Simulation summary

compound; space group; system; theory; result; expt.
ScAl₂F₉; P3̄m1, no. 164; -; DFT (r2SCAN); "volumetric mass density 2.85 g/cm^3; formation energy with respect to competing phases 15 meV atom⁻¹; energy of cohesion 5.58 eV/atom"; -
Ti₂Ta₃B₆; Cmmm, no. 65; -; DFT-PBEsol; "volumetric mass density 10.41 g/cm^3; formation energy with respect to competing phases 23 meV atom⁻¹; N(E_F) 0.18 per eV per atom"; -
RhAu₈; I4/mmm, no. 139; -; DFT (r2SCAN); "volumetric mass density 18.12 g/cm^3; formation energy with respect to competing phases 55 meV atom⁻¹; energy of cohesion 3.59 eV/atom; N(E_F) 0.50 per eV per atom"; -
CaAs2P; P-1; -; r²SCAN+rVV10; "volumetric mass density 4.17 g/cm^3; formation energy with respect to competing phases 27 meV atom⁻¹; energy of cohesion 3.66 eV/atom; N(E_F) 0.03 per eV per atom"; -
Cd₂Sn₂As₃P; C2, no. 5; -; r²SCAN+rVV10; "volumetric mass density 5.47 g/cm^3; formation energy with respect to competing phases 2 meV atom⁻¹; energy of cohesion 2.95 eV/atom"; -
Zr3S; Cmcm; -; DFT (r2SCAN); "volumetric mass density 6.49 g/cm^3; formation energy with respect to competing phases 28 meV atom⁻¹; energy of cohesion 5.92 eV/atom; N(E_F) 0.50 per eV per atom"; -
InCrO₃; Pnma, no. 62; -; r²SCAN+U; "volumetric mass density 6.78 g/cm^3; formation energy with respect to competing phases 39 meV atom⁻¹"; -
Zr₄CoN₂; Cmcm, no. 63; -; DFT (r2SCAN); "volumetric mass density 7.14 g/cm^3; formation energy with respect to competing phases 0 meV atom⁻¹; energy of cohesion 6.53 eV/atom; N(E_F) 0.42 per eV per atom"; -
TiVB₂; Amm2, no. 38; -; DFT (r2SCAN); "volumetric mass density 5.14 g/cm^3; formation energy with respect to competing phases 17 meV atom⁻¹; energy of cohesion 6.33 eV/atom; N(E_F) 0.47 per eV per atom"; -
Ni2B; I4/mcm; -; DFT (r2SCAN); "volumetric mass density 8.32 g/cm^3; formation energy with respect to competing phases -20 meV atom⁻¹; energy of cohesion 5.45 eV/atom; N(E_F) 0.57 per eV per atom"; density = 8.05 g/cm³ (tetragonal, theoretical density from lattice)
CaAl₂O₄; P2₁/m, no. 11; -; DFT (r2SCAN); "volumetric mass density 3.63 g/cm^3; formation energy with respect to competing phases -11 meV atom⁻¹; energy of cohesion 6.27 eV/atom"; CaAl2O4 (P21/c): density = 2.98 g/cm³ (printed as relative density)
AgCdAlTe3; C2221; -; r²SCAN+rVV10; "volumetric mass density 5.52 g/cm^3; formation energy with respect to competing phases 4 meV atom⁻¹; energy of cohesion 3.06 eV/atom"; -
CaTb3Mn4O12; Pm; -; DFT (r2SCAN); "volumetric mass density 7.02 g/cm^3; formation energy with respect to competing phases 0 meV atom⁻¹; N(E_F) 0.11 per eV per atom"; -
Fe₁₃Zn₃; Amm2, no. 38; -; DFT (r2SCAN); "volumetric mass density 7.93 g/cm^3; formation energy with respect to competing phases 26 meV atom⁻¹; energy of cohesion 4.05 eV/atom; N(E_F) 0.61 per eV per atom"; -
KBaMn₄P₄; Cmmm, no. 65; -; DFT (r2SCAN); "volumetric mass density 4.11 g/cm^3; formation energy with respect to competing phases 0 meV atom⁻¹; energy of cohesion 3.80 eV/atom; N(E_F) 0.41 per eV per atom"; -
MnNi₅; Cmmm, no. 65; -; DFT (r2SCAN); "volumetric mass density 8.80 g/cm^3; formation energy with respect to competing phases 7 meV atom⁻¹; energy of cohesion 4.54 eV/atom; N(E_F) 0.63 per eV per atom"; -
BaAgSF; P4/nmm, no. 129; -; DFT (r2SCAN); "volumetric mass density 5.83 g/cm^3; formation energy with respect to competing phases -31 meV atom⁻¹; energy of cohesion 4.46 eV/atom"; -
NbNiAs₂; Pnma, no. 62; -; r²SCAN+rVV10; "volumetric mass density 8.18 g/cm^3; formation energy with respect to competing phases -4 meV atom⁻¹; energy of cohesion 5.02 eV/atom; N(E_F) 0.37 per eV per atom"; -
Pr₅Ru₂O₁₂; C2/m, no. 12; -; r²SCAN+rVV10; "volumetric mass density 6.51 g/cm^3; formation energy with respect to competing phases -25 meV atom⁻¹"; -
Hf₂TiO₆; Pbcn, no. 60; -; DFT (r2SCAN); "volumetric mass density 8.08 g/cm^3; formation energy with respect to competing phases 22 meV atom⁻¹; energy of cohesion 7.45 eV/atom"; -
Th2C; Fd-3m; no spin; DFT (r2SCAN); "volumetric mass density 10.45 g/cm^3; energy of cohesion 6.75 eV/atom; N(E_F) 0.988 per eV per atom"; -
RbSc5Te8; C2/m; -; DFT (r2SCAN); "volumetric mass density 4.91 g/cm^3; formation energy with respect to competing phases -7 meV atom⁻¹; energy of cohesion 4.26 eV/atom"; -
SbSiTe₃; R3̄, no. 148; -; DFT (r2SCAN); "volumetric mass density 5.18 g/cm^3; formation energy with respect to competing phases -22 meV atom⁻¹; energy of cohesion 2.95 eV/atom"; -
Sn₃Se₄; Pbam, no. 55; -; r²SCAN+rVV10; "volumetric mass density 5.58 g/cm^3; formation energy with respect to competing phases 35 meV atom⁻¹; energy of cohesion 3.43 eV/atom; N(E_F) 0.10 per eV per atom"; -
Y₂AuSn; Amm2, no. 38; -; DFT (r2SCAN); "volumetric mass density 7.86 g/cm^3; formation energy with respect to competing phases 16 meV atom⁻¹; energy of cohesion 4.63 eV/atom; N(E_F) 0.35 per eV per atom"; -
Na₂Sc₂Sb₂O; I4/mmm, no. 139; -; DFT (r2SCAN); "volumetric mass density 4.16 g/cm^3; formation energy with respect to competing phases 20 meV atom⁻¹; energy of cohesion 4.14 eV/atom"; -
Ba₃NiO₄; R3̄, no. 148; -; r²SCAN+U; "volumetric mass density 5.99 g/cm^3; formation energy with respect to competing phases 30 meV atom⁻¹"; -
TiS; P6̄m2, no. 187; -; DFT (r2SCAN); "volumetric mass density 4.47 g/cm^3; formation energy with respect to competing phases -124 meV atom⁻¹; energy of cohesion 5.47 eV/atom; N(E_F) 0.15 per eV per atom"; TiS (P63/mmc): density = 4.57 g/cm³ (x-ray)
C15 LaOs₂; -; -; revTPSS; "volumetric mass density 15.31 g/cm^3; N(E_F) 1.13 per eV per atom"; -
Cs₂SiO₂(OH)₂; P1̄, no. 2; -; DFT (r2SCAN); "volumetric mass density 3.92 g/cm^3; formation energy with respect to competing phases 47 meV atom⁻¹; energy of cohesion 4.46 eV/atom"; -
Mg₃N₂; Pn3̄m, no. 224; -; DFT (r2SCAN); "volumetric mass density 2.67 g/cm^3; formation energy with respect to competing phases 434 meV atom⁻¹; energy of cohesion 3.43 eV/atom"; Mg3N2 (Ia-3): density = 2.712 g/cm³ (298 K), cohesive energy = 442.96 kcal/mol (enthalpy of atomisation at 298.15 K)
Ti₂VO₅; C2/c, no. 15; -; r²SCAN+U; "volumetric mass density 4.40 g/cm^3; formation energy with respect to competing phases 11 meV atom⁻¹"; -